Calculated properties

Task: estimate the HISS result for the nitrogen vacancy with an added oxygen atom near the interface of Al₂O₃ deposited on GaN(0001) (6.2 Å into the GaN from interface 2, the N face, (000-1), of GaN against Al2O3) (remark: one site in one model; not checked against measurements).
Answer: energy released on binding a free O atom, with the defect in charge state +1 both before and after 8.16 eV, energy cost of removing the bound O as a free atom with the Fermi energy at the valence band edge Ev of GaN 6.59 eV, binding energy with respect to free atomic oxygen for a mid-gap Fermi level in GaN (positive means favourable) 8.16 eV and O binding energy relative to the gas-phase atom (positive when bound, electron chemical potential at the GaN CBM) 7.18 eV

Q: What does HSE06 give for H_i near the SiO₂/Al₀.₂₅Ga₀.₇₅N interfaces (polar faces of Al₀.₂₅Ga₀.₇₅N) (0.0 Å into the amorphous SiO2 from interface 2, the N face, (000-1), of Al0.25Ga0.75N against SiO2, bonded to 1 O at charge +1, bonded to 1 N at charge -1) (remark: one site in one model; a metastable level; the H stays a proton, with its electrons on the stack's own atoms; this method missed its lab check)?
A: The (0/-1) charge transition level above the VBM of Al₀.₂₅Ga₀.₇₅N is 3.01 eV, the EC − Et (0/-1, Al₀.₂₅Ga₀.₇₅N) is 0.71 eV, the (0/-1) charge transition level above the a-SiO₂ VBM is 3.88 eV and the thermodynamic transition level (0/-1), energy below the conduction band minimum of amorphous SiO₂ is 3.59 eV.

Task: estimate the CCSD(T)//ωB97X-D3(BJ) result for the gas-phase dissociative electron attachment e⁻ + GaH(NMe2)2 → Ga(NMe2)2 + H⁻ (remark: not checked against measurements).
Answer: thermochemical onset at 0 K 2.80 eV

Q: What does HSE06 ΔSCF on r2SCAN+rVV10 geometries give for a surface Hf atom (bonded to 6 O, and to Cl of the adsorbate; 1.1 Å below the adsorbate-free surface's top heavy atom; one of 2 alike) beside intact adsorbed Si2Cl6 on clean monoclinic HfO₂(001) slab (coverage 0.95 per nm²) (remark: its lab check passed, but had no case like this; the surface is metastable, as it has a lower form; its calibration, in a metal, may not carry over; at best metastable, as a reacted form is lower; less sure for a transition metal in a compound)?
A: The Hf 4f7/2 core ionization energy (relative to the vacuum level of the surface with no adsorbate, calibrated using one experimental peak) is 22.35 eV.